When AgZn2AlTe4 in I-42m is calculated with DFT-PBEsol, the volume is 28.9 Å³ per atom.